Crystal, Space group, expt., Theory, Result
MgSi(OH)₆, P1, -, r²SCAN, density 2.63 g/cm³; energy above competing phases 53 meV/atom; cohesive energy 4.40 eV/atom
Li₄PtCdGe₂, R3m, -, r²SCAN, density 6.69 g/cm³; energy above competing phases 13 meV/atom; cohesive energy 3.08 eV/atom; states at Fermi level 0.27 per eV per atom
LiAlO2, C2/m, LiAlO2 (phase not stated): density 2.55 g/cm³, r²SCAN, density 3.52 g/cm³; energy above competing phases 22 meV/atom; cohesive energy 5.66 eV/atom
Na5ScO2F4, P-3m1, -, r²SCAN, density 3.13 g/cm³; energy above competing phases 3 meV/atom; cohesive energy 4.55 eV/atom